{"compound": "B2LaNi2", "space_group": "I4/mmm", "system": "spin-orbit: if heavy", "method": "r2SCAN", "ρ_ph(300 K) along the most conductive axis [μΩ cm]": 20.06, "maximum-to-minimum directional resistivity ratio": 1.27, "r2SCAN Ziman electron-phonon resistivity at 77 K, SOC-corrected where applicable [μΩ cm]": 3.02, "relative increase in electron-phonon resistivity with temperature at 300 K in r²SCAN (spin-orbit correction included, if any) [% per K]": 0.396, "Drude relaxation time at 300 K (r2SCAN, with any spin-orbit correction) [fs]": 9.0, "r²SCAN intraband plasma frequency with spin-orbit coupling correction, if any [eV]": 5.02}
{"compound": "Ga2GePr2 (0 1 1) surface", "space_group": "Immm", "method": "r2SCAN", "surface energy σ [J/m^2]": 0.61}
{"compound": "Br6HfNi", "space_group": "P-31c", "method": "r²SCAN+U", "volume per atom [Å³/atom]": 30.4}
{"compound": "cubic TeZn", "method": "an optimally tuned hybrid with spin-orbit coupling", "computed band gap [eV]": 2.35, "observed": "band gap = 2.25 eV (sphalerite, at Γ)"}
{"compound": "AgBi3", "space_group": "Imm2", "method": "r²SCAN+rVV10", "plasma frequency along the a axis [eV]": 7.05, "ω_p,b [eV]": 4.88, "ω_p (E ∥ c) [eV]": 5.67, "maximum plasma frequency over all directions [eV]": 7.05}
{"compound": "Heusler Co2NbAl", "space_group": "Fm-3m", "method": "r2SCAN", "modulus of elasticity in shear [GPa]": 111, "elastic modulus [GPa]": 281}
{"compound": "Ag3As2Rb3", "space_group": "R-3m", "method": "r²SCAN+rVV10", "crystallographic density D_x [g/cm³]": 5.20, "formation energy ΔE_cp relative to the most competing phases [meV atom⁻¹]": -40, "cohesive energy per atom [eV per atom]": 2.68}
{"compound": "CNZr4", "space_group": "I41md", "method": "r2SCAN", "r2SCAN resistivity of a square wire of width 8 nm at 300 K, including any spin-orbit correction [μΩ cm]": 51.7, "Drude relaxation time at 300 K (r2SCAN, with any spin-orbit correction) [fs]": 10.5, "resistivity due to phonon scattering at 77 K, calculated with Ziman's formula [μΩ cm]": 4.56, "r²SCAN intraband plasma frequency with spin-orbit coupling correction, if any [eV]": 3.31, "relative increase in electron-phonon resistivity with temperature at 300 K in r²SCAN (spin-orbit correction included, if any) [% per K]": 0.411, "resistivity along the most resistive direction divided by that along the least resistive (r²SCAN, any spin-orbit correction included)": 1.22}